Formula & Space group & System & Theory & Bulk modulus K [GPa] & experiment \\
\hline
antiperovskite Ce3AlN & Pm-3m & - & r2SCAN meta-GGA & 62 & - \\
Ti3Tc2Al & P4/mmm & - & r2SCAN meta-GGA & 168 & - \\
Be$_2$SrN$_2$ & I4/mcm & - & r2SCAN+rVV10 & 115 & - \\
SnMg$_2$Se$_4$ & Pnma & - & r2SCAN+rVV10 & 48 & - \\
ZrHf$_2$N$_4$ & Cmcm & - & r2SCAN meta-GGA & 246 & - \\
calcium hydrosulfide & Pnnm & - & r2SCAN meta-GGA & 30 & - \\
Ru$_5$MnTi$_6$ & Immm & - & r2SCAN meta-GGA & 224 & - \\
AlSr$_3$Sb$_3$ & Cmce & - & r2SCAN meta-GGA & 37 & bulk modulus = 34.2 GPa (speed of sound) \\
Co$_4$Cu$_3$CaO$_{12}$ & Im$\bar{3}$ & - & r2SCAN meta-GGA & 231 & - \\
LaTh3Bi4 & Cmmm & - & r2SCAN meta-GGA & 69 & - \\
BaIn2 & Imma & - & r2SCAN meta-GGA & 35 & - \\
Sr4Bi2O & I4/mmm & - & r2SCAN+rVV10 & 43 & - \\
TbPtIn5 & P4/mmm & - & r2SCAN meta-GGA & 77 & - \\
Zn$_4$Ni$_3$Li$_2$ & P$\bar{3}$m1 & - & r2SCAN meta-GGA & 113 & - \\
Nb$_3$Sb$_2$Te$_5$ & I$\bar{4}$3m & - & r2SCAN+D4 & 101 & - \\
Rb3Mn2F7 & I4/mmm & - & r2SCAN+U & 52 & - \\
SmRh2Ge2 & I4/mmm & - & r2SCAN meta-GGA & 141 & - \\
Si$_2$BP & P$\bar{4}$m2 & - & r2SCAN meta-GGA & 125 & - \\
AcSb & Fm$\bar{3}$m & - & r2SCAN+rVV10 & 54 & - \\
MgCaAsF & P4/nmm & - & r2SCAN meta-GGA & 57 & - \\
Co$_3$Ca$_5$Si$_4$O$_{16}$ & P$\bar{1}$ & - & r2SCAN+U & 112 & - \\
TbRh3B2 & P6/mmm & no spin & r2SCAN meta-GGA & 227 & - \\
Ni5GeO4(BO3)2 & Pnma & - & r2SCAN+U & 193 & - \\
K$_2$TeS$_4$ & C2/m & - & r2SCAN+rVV10 & 24 & - \\